First-principles data

Sc₆PSb₅ (No. 12) | hybrid DFT (HSE06) | density of states within about 0.4 eV of the Fermi energy: 0.130 states/eV per atom
Ge₆SSe₃Te₂ (No. 156) | PET-MAD-S 1.6 (machine-learned potential) | C44: 32.47 GPa | Poisson's ratio νH in the Hill approximation: 0.217 | longitudinal sound velocity vl (polycrystalline): 3.392 km s⁻¹ | vt (polycrystal): 2.038 km s⁻¹ | Debye temperature from elastic constants: 230.7 K
Ag₇Cu (No. 65) | DFT-PBEsol | mean atomic volume: 16.0 Å³/atom
WMnAs (No. 129) | DFT (LDA) (remark: not the ground state) | density of states within about 0.2 eV of the Fermi energy: 0.841 states/eV per atom | spin polarization P close to the Fermi level: -6.16 % | max. atomic spin moment ms: 2.477 Bohr magnetons | magnetocrystalline anisotropy energy (MAE, easy axis positive): -0.510 meV atom⁻¹ | volumetric magnetocrystalline anisotropy Kmc (positive for easy axis, negative for easy plane): -5.391 MJ/m³ | orbital moment of the most magnetic element: 0.090 Bohr magnetons
ScGa5B2N8 (P3m1) | DFT-PBEsol | hole effective mass (harmonic mean over directions): 0.691 m_e
anticotunnite magnesium silicide, -1.6% uniaxial strain along [001] | DFT (r2SCAN) | a: 7.012 angstrom | unit-cell edge length b: 4.200 angstrom | c-axis length: 7.852 angstrom | mass per unit volume: 2.203 g cm⁻³ | average nearest-neighbor distance: 2.655 angstrom | shortest Si–neighbor distance in the first coordination shell: 2.605 angstrom; vs lab value: unstrained Mg2Si (Fm-3m): density = 1.99 g/cm³ (300 K)
NbPtSe₂Te₂ (No. 164) | PBEsol+SOC | density of states within about 0.2 eV of the Fermi energy: 0.465 states/eV per atom
Sc5PdSi4 (P4/mmm) | PET-OMat-S (machine-learned potential) (remark: doubtful: the cell's symmetry or starting geometry may have kept it from a lower structure; without LO-TO splitting) | ω_max(Γ): 269 1/cm
Co₅NiCu (No. 107) | DFT (r2SCAN) | formation energy from the elements: 0.03 eV atom⁻¹
Se₃S (No. 5), C2 order with 50% unlike pairs | HSE06+D3 | ΔE vs. P1 order: -8.043 meV atom⁻¹
AgPbSeBr (No. 129) | r2SCAN+rVV10 | mass per unit volume: 5.248 g cm⁻³ | average nearest-neighbor distance: 2.722 angstrom | a: 4.760 angstrom | c-axis length: 13.23 angstrom | mean distance d_avg of the 4 nearest atoms from the Se site: 2.851 angstrom
Ti₃MoAl₈ (No. 8) | DFT-PBEsol | density of states within about 0.4 eV of the Fermi energy: 0.510 states/eV per atom
LiTlTiF₆ (No. 149), +1.5% biaxial strain in the (0001) plane | hybrid DFT (HSE06) | theoretical lowest direct band-gap energy E_dir: 5.185 eV | ΔE vs. the undeformed cell: 0.607 meV atom⁻¹ | average in-plane stress (tensile positive): 0.808 GPa
C6H6IN (P21/m) | HSE06+D3(BJ) | theoretical lowest direct band-gap energy E_dir: 4.673 eV
CuAg₃Si₂Se₆ (No. 1) | DFT (r2SCAN) | density of states within about 0.4 eV of the Fermi energy: 0.117 states/eV per atom
RhAg2Cu2Al5 (Cm) | hybrid DFT (HSE06) | formation energy from the elements: -0.34 eV atom⁻¹
NbPd₄Au₃ (No. 139) | PET-OMat-S (machine-learned potential) | formation energy from the elements: -0.25 eV atom⁻¹
LuFeSi (No. 63) | mBEEF | density of states within about 0.2 eV of the Fermi energy: 0.737 states/eV per atom | spin polarization P close to the Fermi level: -4.27 % | max. atomic spin moment ms: 1.477 Bohr magnetons
WAl5 (R32), +2% biaxial strain in the (10-10) plane, other dimensions held | LDA+SOC | density of states within about 0.2 eV of the Fermi energy: 0.272 states/eV per atom | ΔE vs. the undeformed cell: 12.30 meV atom⁻¹ | average in-plane stress (tensile positive): 6.362 GPa
ordered Ga₀.₅Al₀.₅As (No. 12), on the lattice of GaAlP2 | DFT-PBEsol | bulk elastic modulus: 109 GPa
C16H4Br4N4 (P-1) | r2SCAN+D3(BJ) | theoretical electronic band gap: 1.62 eV
Zr₃Ir₂Si₄ (No. 12) | r2SCAN-L | formation energy from the elements: -0.85 eV atom⁻¹
TaW4Ru4 (I4/mmm) | DFT (r2SCAN) | bulk elastic modulus: 289 GPa
BaRuAs (No. 129) | BEEF-vdW | density of states within about 0.2 eV of the Fermi energy: 0.710 states/eV per atom
RhCu₃Al₄ (No. 123) | MACE-MPA-0 (machine-learned potential) (remark: without LO-TO splitting) | ω_max(Γ): 340 1/cm
MgIrAgIn (No. 111) | SCAN+rVV10 | density of states within about 0.4 eV of the Fermi energy: 0.331 states/eV per atom
Ta₃Mn₈Mg (No. 156), on the lattice of Ta3Mn8Zn | HSEsol | total magnetic moment per atom: 0.85 μB per atom
MnCoTiSi2 (I-4m2) | DFT (r2SCAN) | density of states within about 0.2 eV of the Fermi energy: 0.518 states/eV per atom | spin polarization P close to the Fermi level: 17.47 % | max. atomic spin moment ms: 3.020 Bohr magnetons
LaH2Br (R-3m), +2.25% shear strain between [11-20] and [0001] | rev-vdW-DF2 | electron effective mass: 2.77 m_e
TiZr₂Cu (No. 99), on the lattice of TiMo2Cu | PBEsol+SOC | density of states within about 0.2 eV of the Fermi energy: 1.123 states/eV per atom | ⟨vF⟩: 3.012 10⁵ m/s
L12 Fe3Ga (Pm-3m), +1.5% uniaxial strain along [111] | hybrid DFT (HSE06) | total magnetic moment per atom: 1.98 μB per atom
Co8BC3 (C2/m), no spin | optB86b-vdW | theoretical electronic band gap: 0.00 eV